DFT results

## GaAl3SbAs3 (R3m)
revPBE results
volume: 25.7 Å³/atom

## c-boron monophosphide(110), 9.5 Å film
PET-OMAD-S (machine-learned potential) results
surface energy: 2.24 J/m2

## MoSeS (molybdenum sulfoselenide) (P-3m1), Mo_S^{0} defect, under +3.6% of biaxial strain in the (0001) plane (on the ordered crystal's own axes), 24-atom cell
RPBE results
net spin moment of the cell: 2 μB
largest spin moment on one atom: 1.258 μB

## Cd2SSe (P1), As_S defect (site 1 of 3), 1 in 6
HSE06+D3(BJ) results
calculated widest gap near the Fermi level: 1.387 eV
calculated gap between filled and empty levels: 0.000 eV

## Pb5SSe4(100) (Immm), 4.4 Å film
PBE results
surface energy: 0.16 J/m2

## SnSi2Ge3 (Cm)
PET-OMat-S (machine-learned potential) results
volume: 24.3 Å³/atom

## monoclinic hafnium(IV) oxide(001), 5.2 Å film
MACE-MPA-0 (machine-learned potential) results
surface energy: 0.98 J/m2

## LaYO3 (lanthanum yttriate) (P-3m1), Ba_Y defect, 16.7% Ba
PBEsol results
net spin moment of the cell: 1.001 μB
largest spin moment on one atom: 0.106 μB